DFT results

DFT-r2SCAN predicts that Cu_i at the 30° Al-core Shockley partial in AlSb in F-43m (Burgers vector 1/6⟨112⟩, line along ⟨110⟩, glide plane (111), core structure: glide set, with its core atoms paired along the line, one defect per 17.5 Å of line) has a distance from Cu to its nearest atom (at the core, charge +1) of 2.58 Å, a Löwdin charge of Cu (at the core, charge +1) of 0.74 e, a distance of its best site from the core's centre (charge +1) of 1.7 Å and an excess Voronoi volume of its best site in the clean core (charge +1) of 3.0 %.